{"formula": "the reaction Ru(acac)3* → Ru(CH3C(O)CHC(CH2)O)(acac)2* + H* on Ru(10-15)", "case": "acac: acetylacetonate", "xc": "harmonic transition-state theory on r2SCAN+rVV10//rev-vdW-DF2", "remark": "the same calculation in rev-vdW-DF2 missed its lab check on barriers", "lg(k_fwd/s⁻¹) at 200 °C": 9.1, "lg(k_fwd/s⁻¹) at 300 °C": 9.6, "lg(k_fwd/s⁻¹) at 400 °C": 10.1, "log10 of the reverse rate constant in s⁻¹ at 300 °C, per site at unit coverages": 0.7, "log10 of the reactive sticking coefficient at 300 °C": 0.0}